C$_8$H$_{18}$Si$_2$ (P2$_1$/c) by r2SCAN+rVV10 → energy above the hull (EAH) 106 meV atom⁻¹, atomization energy per atom 4.20 eV atom⁻¹, mass per unit volume 1.02 g/cc
CoSn$_2$Y (Immm) by DFT (r2SCAN) → interband part of Im ε(ω) at a photon energy of 3 eV 17, interband part of Im ε(ω) at a photon energy of 5 eV 11
Ca$_4$GaP (P4/mmm) by DFT (r2SCAN) → size of the Ga NMR quadrupolar coupling C$_Q$ 15.7 MHz, Ga NQR frequency ν$_{NQR}$ (highest line) 7.84 MHz, phosphorus electric field gradient (V$_{zz}$) -0.87 ×10²¹ V/m², asymmetry parameter of the electric field gradient at P 0.00
La$_7$Pt$_4$Ru (Cm) by DFT (r2SCAN) → Bader volume averaged over La sites 25.3 Å³, Bader volume averaged over Ru sites 30.8 Å³, Bader volume averaged over Pt sites 35.3 Å³
DyNaS$_2$ (R$\bar{3}$m) by DFT (r2SCAN) → elastic shear modulus 33.9 GPa, Young's modulus E 83.0 GPa, Poisson's coefficient ν 0.22, mass per unit volume 4.59 g/cc, bulk modulus B 48.6 GPa, elastic anisotropy (universal index) 0.41
ErTi2Ga4 (I4/mmm) by DFT (r2SCAN) → σ$_{abs}$/V for a small spherical nanoparticle in water at λ = 400–700 nm 14 μm²/μm³, σ$_{abs}$/V for a small spherical nanoparticle in water at λ = 700–1350 nm 5.5 μm²/μm³
Ca6N2Te3 (R-3c) by r2SCAN+rVV10 shifted to the HSE06 gap → long-wavelength refractive index 2.43, ε$_∞$ 5.93, refractive index at 589 nm 2.62, double refraction at long wavelengths 0.065, Δn(589 nm) 0.090, Abbe number V$_d$ 9.8
KTiBr3 (P1) by r2SCAN+U+rVV10 → mean-field ordering temperature 446 K, paramagnetic Curie temperature θ$_p$ -390 K, spin wave (SW) bandwidth W$_{SW}$ 147 meV